{"formula": "rutile tin dioxide", "case": "Sn vacancy, charge -4", "xc": "PBEsol", "remark": "a lower structure may have been missed; this charge state may not be the stable one", "distance from the vacant site to O (the 2 nearest O) [Å]": 2.11, "distance from the vacant site to O (the 3rd to 6th nearest O) [Å]": 2.23}